Computed values

AlGa2O6Sc in R3, R3 order with 54% unlike pairs
functional: DFT (PBE)
mass per unit volume: 5.022 g/cc
mean NN distance: 1.937 Å
unit-cell edge length a: 5.076 Å
cell length c: 27.33 Å

HfSTe, two-dimensional crystal, +2.25% biaxial strain in its plane
functional: DFT (r2SCAN)
strain energy per atom: 12.88 meV atom⁻¹
average in-plane stress (tensile positive): 2.334 N/m